DFT results

Calculations on ScAgSe2 (P-3m1, No. 164) with AM05 yield a computed lowest direct bandgap of 1.106 eV. With DFT-r2SCAN, we obtain for MgH12TeO9 (R3) a computed lowest direct bandgap of 4.908 eV. With HSE06+D3, we obtain for CS2 (Cmce, No. 64) (under 0.5 GPa) a computed lowest direct bandgap of 4.014 eV, a shear modulus (VRH average) of 2.18 GPa, a modulus of elasticity (Hill average) of 5.89 GPa and a VRH Poisson's ratio of 0.350. With PBEsol+D3(BJ), we obtain for C20Br14N4 (P-1, No. 2) (under 3 GPa) a computed lowest direct bandgap of 1.116 eV. With HSE06@PBE, we obtain for ordered MoS0.25Se0.75Te (Cm, No. 8) (+1.2% shear deformation between [010] and [100]) a computed lowest direct bandgap of 1.367 eV. Calculations on LaLu2NbO7 (Cmcm) with r2SCANh yield a computed lowest direct bandgap of 4.236 eV. With rVV10, we obtain for C14H10B2Cl4O4 (P-1) a computed lowest direct bandgap of 2.606 eV. With PBEsol+D3(BJ), we obtain for BaSr3O3 (Imm2, No. 44) (biaxially strained by +1% in the (001) plane) a computed lowest direct bandgap of 0.271 eV. With GW (G0W0@PBEsol), we obtain for ordered BBr1.5I1.5 (P-6, No. 174) (under 1 GPa) a computed lowest direct bandgap of 4.549 eV. Calculations on SnO2 (I4/m) (+1.12% shear strain between [100] and [001]) with HSE06@PBE yield a computed lowest direct bandgap of 3.761 eV. As measured, SnO2 (P42/mnm) has a band gap of 3.5 eV (n-type electrode). With HSE06+D3(BJ), we obtain for anorpiment (As2S3) (under 0.5 GPa) a computed lowest direct bandgap of 2.849 eV, a hole conductivity effective mass (directional harmonic mean) of 1.205 m_0 and a median optical transition energy of 6.032 eV. Experiment gives As2S3 (phase not stated) at ambient pressure a smallest direct gap of 2.9 eV (single crystal, 10 K, strong direct-transition edge, optical absorption). Calculations on NaSnF2Br (P21/m) (on the lattice of NaSnF2Cl) with r2SCANh yield a computed lowest direct bandgap of 4.310 eV. Calculations on Ba2MgSeO6 (Fm-3m) with DFT (LDA) yield a computed lowest direct bandgap of 0.797 eV. Calculations on HfSn3S6Se2 (P3m1, No. 156) (biaxially strained by +3% in the (10-10) plane) with HSE03 yield a computed lowest direct bandgap of 1.553 eV. Calculations on PbCa3S4 (Cmmm) with DFT-r2SCAN yield a computed lowest direct bandgap of 2.980 eV. Calculations on ordered Ga0.2In0.6Al0.2N (R3m, No. 160) (uniaxial [11-20] strain of -0.75%) with DFT-HSE06 yield a computed lowest direct bandgap of 1.133 eV, an E_strain of 0.477 meV per atom and an axial stress under uniaxial loading (tensile positive) of -1.503 GPa. Calculations on Co2BiAsS2 (P21, No. 4) with DFT-PBEsol yield a computed lowest direct bandgap of 0.421 eV. Calculations on ordered Mg0.25Cd0.75S0.625Se0.375 (P3m1, No. 156) with DFT-HSE06 yield a computed lowest direct bandgap of 1.905 eV. Calculations on ordered W0.25Mo0.75Se2 (P-6m2, No. 187) (biaxially strained by -3% in the (0001) plane) with M06-SX yield a computed lowest direct bandgap of 2.446 eV. Calculations on Al4B2N2As3P (P1) (at 10 GPa) with DFT-r2SCAN yield a computed lowest direct bandgap of 0.367 eV. With HSE06+D3(BJ), we obtain for Bi3Se3O2 (I4/mmm, No. 139) a computed lowest direct bandgap of 0.906 eV. Calculations on SnGaBO4 (Pnma, No. 62) with DFT-HSE06 yield a computed lowest direct bandgap of 4.025 eV. With DFT-HSE06, we obtain for Zn2Hg2SSe3 (R3m) a computed lowest direct bandgap of 0.553 eV. Calculations on ordered Ge0.5Si0.5O2 (C2221, No. 20) (biaxially strained by +0.5% in the (010) plane) with HSE06@PBE yield a computed lowest direct bandgap of 6.318 eV.